Within DFT (r2SCAN), monoclinic Ag7Pt3 in C2/m (+0.75% (001) biaxial strain) is found to have a V/N of 16.6 A^3/atom. orthorhombic ordered PbS0.25Se0.25Te0.5 in Pmmm was studied in DFT (r2SCAN), where its V/N equals 31.7 A^3/atom.